Formula	System	Theory	Remark	Transition-state energy (relative to the separated reactants) [eV]	Activation barrier (from the adsorbed state) [eV]	Reaction energy (from the separated reactants to the adsorbed products) [eV]
non-crystalline SiO₂ with 4.1 surface OH groups per square nanometer	reaction O-[C4H12NSi]* + MoF6 → O-MoF5* + [C4H12NSi]F at a full inhibitor layer of bis(dimethylamino)dimethylsilane (bound by SiMe2(NMe2)2 + H* → SiC4H12N* + C2H7N; 2.1 per nm²), simulation cell cross-section 1.45 nm²	r2SCAN+rVV10	not checked against measurements; one patch of a glass that a learned potential made; the slab has a lower form	1.19	1.83	-0.06